{"formula": "KTlOsF6", "sg": "C2, no. 5", "xc": "DFT-r2SCAN", "computed band gap [eV]": 0.70}
{"formula": "Ca3AuZn", "sg": "C2/m, no. 12", "xc": "DFT-r2SCAN", "computed band gap [eV]": 0.00}
{"formula": "Fe5P6TeO24", "sg": "P1, no. 1", "xc": "DFT-HSE06", "computed band gap [eV]": 0.58}
{"formula": "FePd8Au2", "sg": "C2/m, no. 12", "xc": "DFT-HSE06", "computed band gap [eV]": 0.00}